DFT results

Sn2Li4SO5 (#8) by PBEsol => mixing energy relative to Li2SnO3 and Li2SnS3 in the Cmc21 structure 35.56 meV per atom